{"formula": "ordered LaP₀.₅As₀.₅", "sg": "P4/mmm", "xc": "PBEsol", "average volume per atom [A^3/atom]": 27.6}
{"formula": "Ca₃Sc₃Sn₂TaO₁₄", "sg": "P321", "case": "at 12 GPa", "xc": "r2SCAN", "calculated minimum direct band gap [eV]": 3.710}